{"compound": "Ba2SnTeS6", "space_group": "Pmn21", "method": "DFT-HSE06", "remark": "doubtful: the result may have an error that comes from the set-up or the analysis", "power reflection coefficient at 589 nm [%]": 35.33, "refractive index n (λ = 589 nm)": 3.800, "extinction coefficient k at 589 nm": 0.683, "refractive index n (λ = 193 nm)": 1.903, "extinction coefficient k at 193 nm": 2.154}
{"compound": "B2 ruthenium aluminide", "method": "LAK", "remark": "doubtful", "power reflection coefficient at 589 nm [%]": 52.49, "refractive index n (λ = 589 nm)": 0.936, "extinction coefficient k at 589 nm": 2.033}
{"compound": "Zr4SeS3", "space_group": "C2", "method": "DFT-PBEsol", "power reflection coefficient at 589 nm [%]": 46.08, "refractive index n (λ = 589 nm)": 3.324, "extinction coefficient k at 589 nm": 2.442, "refractive index n (λ = 193 nm)": 2.526, "extinction coefficient k at 193 nm": 2.178}
{"compound": "Hf₂In₄Ga", "space_group": "#127", "method": "DFT-PBEsol", "power reflection coefficient at 589 nm [%]": 55.10, "refractive index n (λ = 589 nm)": 3.521, "extinction coefficient k at 589 nm": 3.306, "refractive index n (λ = 193 nm)": 0.856, "extinction coefficient k at 193 nm": 2.530}
{"compound": "Ag₄SnSiS₂Te₄", "space_group": "#8", "method": "DFT-PBEsol", "power reflection coefficient at 589 nm [%]": 34.40, "refractive index n (λ = 589 nm)": 3.523, "extinction coefficient k at 589 nm": 1.012, "refractive index n (λ = 193 nm)": 1.591, "extinction coefficient k at 193 nm": 1.849}
{"compound": "V2SeS", "space_group": "Pmc21", "method": "AM05", "power reflection coefficient at 589 nm [%]": 49.91, "refractive index n (λ = 589 nm)": 3.453, "extinction coefficient k at 589 nm": 2.784, "refractive index n (λ = 193 nm)": 1.699, "extinction coefficient k at 193 nm": 2.382}
{"compound": "ZnAl5", "space_group": "P2/m", "method": "MS0", "power reflection coefficient at 589 nm [%]": 89.91, "refractive index n (λ = 589 nm)": 1.462, "extinction coefficient k at 589 nm": 7.202, "refractive index n (λ = 193 nm)": 0.106, "extinction coefficient k at 193 nm": 2.271}
{"compound": "Ni₃CN", "space_group": "#63", "method": "DFT-r2SCAN", "power reflection coefficient at 589 nm [%]": 61.53, "refractive index n (λ = 589 nm)": 3.443, "extinction coefficient k at 589 nm": 4.007, "refractive index n (λ = 193 nm)": 1.723, "extinction coefficient k at 193 nm": 1.576}